DFT results

crystal	space group	method	result
TlCaTaS4	P21/m	r²SCAN+rVV10	number of electrons in occupied 6s states per Tl atom 2.0; occupied Tl 6s band center relative to the valence band maximum -3.53 eV; number of electrons in occupied 6p states per Tl atom 0.8; number of electrons in occupied 5d states per Ta atom 3.7; number of electrons in occupied 3p states per S atom 4.7; occupied S 3p band center relative to the valence band maximum -1.70 eV
VNi6Cu2	P-62m	DFT-r2SCAN	number of electrons in occupied 3d states per V atom 4.0; vanadium 3d band centre (filled states only, Fermi level at zero) -2.73 eV; number of electrons in occupied 3d states per Ni atom 8.9; nickel 3d band centre (filled states only, Fermi level at zero) -1.89 eV; number of electrons in occupied 3d states per Cu atom 9.7; copper 3d band centre (filled states only, Fermi level at zero) -2.96 eV
TlBiF4	P21/m	DFT-r2SCAN	number of electrons in occupied 6s states per Tl atom 1.8; occupied Tl 6s band center relative to the valence band maximum -2.10 eV; number of electrons in occupied 6p states per Tl atom 0.5; occupied Tl 6p band center relative to the valence band maximum -2.88 eV; number of electrons in occupied 6s states per Bi atom 1.9; occupied Bi 6s band center relative to the valence band maximum -7.58 eV
Cu6NbVTe8	P-42m	r²SCAN+rVV10	number of electrons in occupied 3d states per Cu atom 9.8; occupied Cu 3d band center relative to the valence band maximum -2.73 eV; number of electrons in occupied 4d states per Nb atom 4.4; occupied Nb 4d band center relative to the valence band maximum -2.68 eV; number of electrons in occupied 3d states per V atom 4.0; occupied V 3d band center relative to the valence band maximum -1.89 eV
Bi1 I4 Sb3 Sr8	R-3m	r²SCAN+rVV10	number of electrons in occupied 6s states per Bi atom 1.8; occupied Bi 6s band center relative to the valence band maximum -9.33 eV; number of electrons in occupied 6p states per Bi atom 5.0; occupied Bi 6p band center relative to the valence band maximum -0.66 eV; number of electrons in occupied 5s states per Sb atom 1.8; occupied Sb 5s band center relative to the valence band maximum -7.75 eV
InSnSe2	I4mm	r²SCAN+rVV10	number of electrons in occupied 5s states per In atom 1.3; indium 5s band centre (filled states only, Fermi level at zero) -5.07 eV; number of electrons in occupied 5p states per In atom 1.5; number of electrons in occupied 5s states per Sn atom 1.7; tin 5s band centre (filled states only, Fermi level at zero) -6.94 eV; number of electrons in occupied 5p states per Sn atom 1.9
Cu1 Pu1 Rb1 Se1 Te2	P2_1/m	r²SCAN+rVV10	number of electrons in occupied 4p states per Rb atom 6.0; rubidium 4p band centre (filled states only, Fermi level at zero) -11.30 eV; number of electrons in occupied 3d states per Cu atom 9.8; copper 3d band centre (filled states only, Fermi level at zero) -2.39 eV; number of electrons in occupied 6d states per Pu atom 2.3; number of electrons in occupied 5f states per Pu atom 5.2
Al1 Au1 Zr6	P4/mmm	DFT-r2SCAN	number of electrons in occupied 4d states per Zr atom 3.1; zirconium 4d band centre (filled states only, Fermi level at zero) -1.42 eV; number of electrons in occupied 5d states per Au atom 9.5; gold 5d band centre (filled states only, Fermi level at zero) -4.89 eV; number of electrons in occupied 3p states per Al atom 2.5; aluminum 3p band centre (filled states only, Fermi level at zero) -2.09 eV
Eu1 Mo4 O16 Rb5	P2/m	DFT-r2SCAN	number of electrons in occupied 4d states per Mo atom 3.4; occupied Mo 4d band center relative to the valence band maximum -3.41 eV; number of electrons in occupied 2p states per O atom 4.8; occupied O 2p band center relative to the valence band maximum -1.75 eV
In2 Mn1 O8 Sb1	Cmmm	r²SCAN+U	number of electrons in occupied 5s states per Sb atom 0.7; antimony 5s band centre (filled states only, Fermi level at zero) -7.86 eV; number of electrons in occupied 5p states per Sb atom 1.0; antimony 5p band centre (filled states only, Fermi level at zero) -4.42 eV; number of electrons in occupied 2p states per O atom 4.9; oxygen 2p band centre (filled states only, Fermi level at zero) -2.37 eV
Ba2 Mg1 Sn1	Fm-3m	DFT-r2SCAN	number of electrons in occupied 5p states per Ba atom 6.0; barium 5p band centre (filled states only, Fermi level at zero) -14.36 eV; number of electrons in occupied 5s states per Sn atom 1.8; tin 5s band centre (filled states only, Fermi level at zero) -6.80 eV; number of electrons in occupied 5p states per Sn atom 4.1; tin 5p band centre (filled states only, Fermi level at zero) -1.37 eV
As1 Ru1 Ti1	Pnma	DFT-r2SCAN	number of electrons in occupied 3d states per Ti atom 2.9; titanium 3d band centre (filled states only, Fermi level at zero) -2.14 eV; number of electrons in occupied 4d states per Ru atom 7.4; ruthenium 4d band centre (filled states only, Fermi level at zero) -2.82 eV; number of electrons in occupied 4s states per As atom 1.5; arsenic 4s band centre (filled states only, Fermi level at zero) -12.66 eV
F6 Ir1 Na1	C2/m	DFT-r2SCAN	number of electrons in occupied 5d states per Ir atom 6.0; occupied Ir 5d band center relative to the valence band maximum -4.83 eV; number of electrons in occupied 2p states per F atom 5.5; occupied F 2p band center relative to the valence band maximum -4.26 eV
Ga1 Ru2 Sc4 Zn1	R-3m	DFT-r2SCAN	number of electrons in occupied 3d states per Sc atom 1.9; scandium 3d band centre (filled states only, Fermi level at zero) -1.93 eV; number of electrons in occupied 4d states per Ru atom 7.5; ruthenium 4d band centre (filled states only, Fermi level at zero) -2.06 eV; number of electrons in occupied 3d states per Zn atom 9.9; zinc 3d band centre (filled states only, Fermi level at zero) -7.40 eV
Ag1 S3 Sc1 Sn1	Pnma	DFT-r2SCAN	number of electrons in occupied 4d states per Ag atom 9.8; occupied Ag 4d band center relative to the valence band maximum -4.08 eV; number of electrons in occupied 3d states per Sc atom 1.6; number of electrons in occupied 5s states per Sn atom 1.8; occupied Sn 5s band center relative to the valence band maximum -5.41 eV; number of electrons in occupied 5p states per Sn atom 1.7
CsRb2CoCl5	I4/mcm	r²SCAN+U+rVV10	number of electrons in occupied 3p states per Cl atom 5.7; occupied Cl 3p band center relative to the valence band maximum -1.41 eV
Bi2 Ca6 Pt1	P-62m	r²SCAN+rVV10	number of electrons in occupied 5d states per Pt atom 9.5; platinum 5d band centre (filled states only, Fermi level at zero) -2.83 eV; number of electrons in occupied 6s states per Bi atom 1.9; bismuth 6s band centre (filled states only, Fermi level at zero) -10.92 eV; number of electrons in occupied 6p states per Bi atom 4.9; bismuth 6p band centre (filled states only, Fermi level at zero) -2.41 eV
H1 O4 P1 Sn1	P2_1/c	r²SCAN+rVV10	number of electrons in occupied 5s states per Sn atom 1.8; occupied Sn 5s band center relative to the valence band maximum -3.47 eV; number of electrons in occupied 5p states per Sn atom 1.0; occupied Sn 5p band center relative to the valence band maximum -3.78 eV; number of electrons in occupied 1s states per H atom 0.4; occupied H 1s band center relative to the valence band maximum -8.78 eV
Ga1 La5 Pd2	I4/mcm	DFT-r2SCAN	number of electrons in occupied 4s states per Ga atom 1.2; gallium 4s band centre (filled states only, Fermi level at zero) -5.84 eV; number of electrons in occupied 4p states per Ga atom 2.2; gallium 4p band centre (filled states only, Fermi level at zero) -1.21 eV
Ce1 Ge1 Se4 Tl2	P2/m	r²SCAN+rVV10	number of electrons in occupied 6s states per Tl atom 1.9; occupied Tl 6s band center relative to the valence band maximum -4.61 eV; number of electrons in occupied 6p states per Tl atom 1.0; number of electrons in occupied 5d states per Ce atom 2.1; number of electrons in occupied 4f states per Ce atom 1.0; occupied Ce 4f band center relative to the valence band maximum -1.14 eV
Ge2 H1 N3	Cmc2_1	DFT-r2SCAN	number of electrons in occupied 1s states per H atom 0.4; occupied H 1s band center relative to the valence band maximum -5.61 eV
As1 Ba1 O1 Zn1	P-3m1	DFT-r2SCAN	number of electrons in occupied 5p states per Ba atom 5.8; barium 5p band centre (filled states only, Fermi level at zero) -12.71 eV; number of electrons in occupied 3d states per Zn atom 10; zinc 3d band centre (filled states only, Fermi level at zero) -7.27 eV; number of electrons in occupied 4s states per As atom 1.8; arsenic 4s band centre (filled states only, Fermi level at zero) -11.14 eV
I4 In1 Na1 O12	P2_1/c	r²SCAN+rVV10	number of electrons in occupied 5s states per In atom 0.5; occupied In 5s band center relative to the valence band maximum -5.65 eV; number of electrons in occupied 5p states per In atom 0.8; occupied In 5p band center relative to the valence band maximum -4.05 eV; number of electrons in occupied 5p states per I atom 2.2; occupied I 5p band center relative to the valence band maximum -5.04 eV
hexagonal BaTiO3	-	DFT-r2SCAN	number of electrons in occupied 5p states per Ba atom 5.9; occupied Ba 5p band center relative to the valence band maximum -10.41 eV; number of electrons in occupied 3d states per Ti atom 2.0; occupied Ti 3d band center relative to the valence band maximum -3.12 eV; number of electrons in occupied 2p states per O atom 5.1; occupied O 2p band center relative to the valence band maximum -2.11 eV